At the r²SCAN level, KLiSb₂S₄ in Cmcm, #63 shows an energy above the ground-state hull of 71 meV per atom, an energy of cohesion of 3.17 eV per atom, a crystal density of 3.68 g/cm3 and a ΔEf with SOC of -0.750 eV per atom.
According to r²SCAN, Y₄TaN₅ in I4, #79 has an incompressibility of 168 GPa.
According to r²SCAN, K2Pa2O5F2 in I4/mmm has an energy above the ground-state hull of 54 meV per atom, an energy of cohesion of 6.25 eV per atom, a crystal density of 5.30 g/cm3 and a ΔEf with SOC of -3.507 eV per atom.
At the r²SCAN level, ScZrNi in Pnma, #62 shows a Zr–Ni nearest-neighbor distance of 2.51 Å and a Sc–Ni nearest-neighbor distance of 2.55 Å.
According to r²SCAN+rVV10, Sr₂SnSe₄ in P2₁/m, #11 has an electron effective mass along the b axis of 0.32 mₑ, a me* at 2° from c of 0.34 mₑ and an effective mass of electrons at an angle of 2° to the normal of the (100) plane of 1.1 mₑ.
According to r²SCAN, Mg₅Ga₄Bi in P4/mmm, #123 has a ρλ product along the least favorable axis of 12.8 ×10⁻¹⁶ Ω m².
According to r²SCAN+rVV10, NpIClF in R3m, #160 has a n(Cl 3p) per atom summed over filled states of 5.4, a centroid of the occupied Cl 3p PDOS (E_VBM = 0) of -3.90 eV, a n(F 2p) per atom summed over filled states of 5.4 and a centroid of the occupied F 2p PDOS (E_VBM = 0) of -6.41 eV.
According to r²SCAN, Zr₃Zn₄Al₂ in C2/m, #12 has an elastic stiffness C11 of 243 GPa, an elastic stiffness C12 of 63.7 GPa, an elastic stiffness C13 of 39.6 GPa, an elastic stiffness C22 of 233 GPa, an elastic stiffness C23 of 63.3 GPa and an elastic stiffness C33 of 237 GPa.
At the r²SCAN level, LaY5P6 in C2/m shows an avg. Bader vol. (La) of 20.9 Å³, an avg. Bader vol. (Y) of 15.3 Å³ and an avg. Bader vol. (P) of 31.3 Å³.
At the HSE06 level, Rb3IrO2 in Pnnm shows a calculated minimum direct energy gap of 2.69 eV.
At the r²SCAN level, LiIn(SeO4)2 in C2/m shows a Se–O nearest-neighbor distance of 1.60 Å, a Li–O nearest-neighbor distance of 1.98 Å and an In–O nearest-neighbor distance of 2.13 Å.
At the r²SCAN shifted to the HSE06 gap level, YOsH₅ in Cmcm, #63 shows a zero-frequency electronic refractive index of 2.69, an ε∞ of 7.23, a refractive index n (λ = 589 nm) of 2.92, a static electronic birefringence of 0.249, a birefringence at 589 nm of 0.481 and a direct absorption onset at α = 1 μm⁻¹ of 2.62 eV.
At the r²SCAN level, EuV₂Al₂₀ in Fd3̄m, #227 shows a d ln M/d ln V of 0.18 and a K of 97.2 GPa.
According to r²SCAN, ScCu₅Sn₂ in P4/mmm, #123 has a width of the photon-energy range with hyperbolic dispersion of 0.00 eV and an avg. Im ε_inter for λ from 800 to 2500 nm of 36.
According to r²SCAN+rVV10, tantalum diselenide (TaSe₂) in C2/m, #12 has a Ta–Se nearest-neighbor distance of 2.60 Å.
At the r²SCAN+rVV10 level, Rb₃Pa₂S₅Cl₂ in I4/mmm, #139 shows a net magnetic moment μ of 0.00 Bohr magnetons per atom.
At the r²SCAN + SOC level, KPt2Se3 in R-3m shows a spin-splitting energy ΔE (VB) of 0.00 meV, a valence-band spin-splitting constant of 0.00 eV Å, a SOC-induced conduction-band spin splitting of 0.00 meV and a linear spin-splitting coefficient of the conduction band of 0.00 eV Å.
At the r²SCAN+rVV10 level, C10H14MnN8O2 in P-1 shows a G-modulus of 6.7 GPa, a tensile modulus of 17.4 GPa, a negative ratio of transverse to axial strain of 0.30, a crystal density of 1.62 g/cm3, a K of 12.6 GPa and a universal elastic anisotropy index of 2.9.
At the r²SCAN level, Sc₃Pd₂In₄ in P6̄, #174 shows a G-modulus of 50.9 GPa, a tensile modulus of 129 GPa, a negative ratio of transverse to axial strain of 0.27, a crystal density of 7.30 g/cm3, a K of 91.1 GPa and a universal elastic anisotropy index of 0.49.
At the r²SCAN+rVV10 shifted to the HSE06 gap level, Cs₃Li₂I₅ in Imm2, #44 shows a zero-frequency electronic refractive index of 1.84, an ε∞ of 3.38, a refractive index n (λ = 589 nm) of 1.88, a static electronic birefringence of 0.006, a birefringence at 589 nm of 0.008 and an Abbe number of 26.
According to r²SCAN, Ti₂RhPt in P4/mmm, #123 has an imaginary dielectric function ε2 (interband only) at 3 eV of 19 and an imaginary dielectric function ε2 (interband only) at 5 eV of 11.
At the r²SCAN level, MgCuBi in P6₃mc, #186 shows a Mg–Cu nearest-neighbor distance of 2.72 Å and a Cu–Bi nearest-neighbor distance of 2.74 Å.
According to HSE06, cubic perovskite RbPaO₃ has a calculated energy band gap of 4.97 eV.
At the r²SCAN+rVV10 level, Li₃LuBr₆ in C2/c, #15 shows a volume of 25.0 Å³/atom.